Crystal, Case, Method, Remark, "Initial-state Mg 2p core-level binding-energy shift relative to the perfect crystal, averaged over 9 atoms 3.1 Å from the defect center [eV]"
periclase (magnesium monoxide), "tin incorporated on the magnesium sublattice (SnMg), net charge +2 e", DFT-r2SCAN, "such values missed their lab check, which had only other elements; the frozen core may make Mg's shifts 10 to 20% too large", 0.89